Computed values

When aqueous-phase silicon–nitrogen bond cleavage by HF in hydrogen-rich nitride or polysilazane modeled as the SiH(NH$_2$)$_2$–NHSiH$_3$ cluster (3 further explicit waters, etchant at 1 mol/L, associative path) is calculated with PBE0-D3(BJ)/SMD//B3LYP-D4 (remark: this method missed its lab check), the ΔG for forming the fourth intermediate, an adduct, from the isolated reactants at 25 °C is -26.5 kJ mol⁻¹, the Gibbs energy of the fifth transition state relative to the separated reactants (Si-N breaks and H transfer, 25 °C) is -12.6 kJ/mol and the relative Gibbs energy of the post-reaction complex (25 °C, separated reactants as zero) is -86.4 kJ mol⁻¹.
When the reaction of the SiO$_2$ model cluster Si(OH)F$_2$-OSiH$_3$ with two molecules of HF in water that breaks the Si–O bond (3 further explicit waters, etchant at 1 mol/L, its parts already together, associative path) is calculated with DLPNO-CCSD(T)/CBS//B3LYP-D4 plus ωB97M-V/SMD solvation (remark: this method missed its lab check), the ΔG for forming the fourth intermediate, an adduct, from the isolated reactants at 25 °C is 12.7 kJ mol⁻¹, the G(fifth intermediate, adduct) − G(separated reactants) at 25 °C is -11.7 kJ mol⁻¹, the Gibbs energy of the sixth transition state relative to the separated reactants (Si-O breaks and H transfer, 25 °C) is 20.0 kJ/mol and the relative Gibbs energy of the post-reaction complex (25 °C, separated reactants as zero) is -10.0 kJ mol⁻¹.